amorphous In-Ga-Zn-O (In:Ga:Zn = 2:3:1), O atom (bonded to 1 In and 2 Ga; 4.00 Å from the defect) at interstitial H (charge +1; as a hydroxyl; nearest metals Ga at 2.4 Å, Ga at 2.5 Å, Ga at 3.2 Å, Ga at 3.2 Å and In at 3.5 Å); r²SCAN (remark: not checked against measurements; a learned potential made the glass; includes a lasting rearrangement of the glass; without the cell's charged background, about 0.2 eV higher per unit of positive charge; with the core hole its sign may differ); initial-state O 1s core-level binding energy shift relative to the O average in the defect-free film: -0.43 eV; O 1s binding energy shift in the initial-state approximation, relative to the same atom without the defect: 0.13 eV
amorphous In-Ga oxide (In:Ga = 3:1), O atom (bonded to 2 In and 1 Ga; 2.90 Å from the defect) at an O vacancy (charge +2; the missing O was bonded to 3 In; nearest metals In at 2.5 Å, In at 2.6 Å, In at 2.9 Å, Ga at 3.1 Å and In at 3.2 Å); r²SCAN (remark: not checked against measurements; a learned potential made the glass; includes a lasting rearrangement of the glass; without the cell's charged background, about 0.2 eV higher per unit of positive charge; with the core hole its sign may differ); initial-state O 1s core-level binding energy shift relative to the O average in the defect-free film: 0.25 eV; O 1s binding energy shift in the initial-state approximation, relative to the same atom without the defect: 0.31 eV
amorphous In-Ga-Zn oxide (In:Ga:Zn = 1:1:4), O atom (bonded to 4 Zn; 3.97 Å from the defect) at an O vacancy with one H 3.6 Å away (charge -1; as H on metal; the missing O was bonded to 2 In and 2 Zn; the metals nearest to the vacant site are In at 1.8 Å, In at 2.1 Å, Zn at 2.3 Å, Zn at 2.4 Å and In at 3.5 Å); r²SCAN (remark: not checked against measurements; a learned potential made the glass; it may ionize in a larger cell; metals trap two of the electrons, and in HSE06 such forms are almost never as stable as charge +1; without the cell's charged background, about 0.2 eV higher per unit of positive charge; with the core hole its sign may differ); initial-state O 1s core-level binding energy shift relative to the O average in the defect-free film: 0.05 eV; O 1s binding energy shift in the initial-state approximation, relative to the same atom without the defect: -0.01 eV
a-Ga-Zn-O (cation ratio Ga:Zn = 1:2), O atom (bonded to 4 Zn; 3.63 Å from the defect) at an O vacancy holding two H (charge 0; as two H on metals; the missing O was bonded to 4 Zn; nearest metals Zn at 1.6 Å, Zn at 1.8 Å, Zn at 2.3 Å, Zn at 2.6 Å and Zn at 3.4 Å); r²SCAN (remark: not checked against measurements; a learned potential made the glass; with the core hole its sign may differ); initial-state O 1s core-level binding energy shift relative to the O average in the defect-free film: 0.58 eV; O 1s binding energy shift in the initial-state approximation, relative to the same atom without the defect: 0.06 eV